At the DFT-r2SCAN level, YPt₂Sb (P6₃/mmc) shows a density of 12.29 g/cm³, a mean distance to the nearest neighbour of 2.808 Å, a lattice constant a of 4.533 Å, a lattice constant c of 9.126 Å and a mean distance from the Pt site to its 11 nearest neighbours of 2.957 Å.
According to OFR2, NbCu₇ (Fm3̄m) (biaxially strained by +1.6% in the (001) plane) (remark: doubtful) has a density of states within about 0.2 eV of the Fermi level of 0.560 states/eV per atom and a largest spin moment on one atom of 0.925 μB.
Experiment gives BaO (NaCl structure, Fm-3m) at ambient pressure a band gap of 3.98 eV (2 K, direct, at X). According to DD-PBE0, NiAs-type BaO (P6₃/mmc) (under 8 GPa) has a calculated band gap of 4.2 eV.
At the DFT-PBEsol level, TiMoCo6 (P-6m2) (-3% biaxial strain in the (0001) plane) shows a density of states within about 0.2 eV of the Fermi level of 0.882 states/eV per atom, an energy relative to the unstrained cell of 39.83 meV/atom and a mean in-plane stress, positive in tension of -20.02 GPa.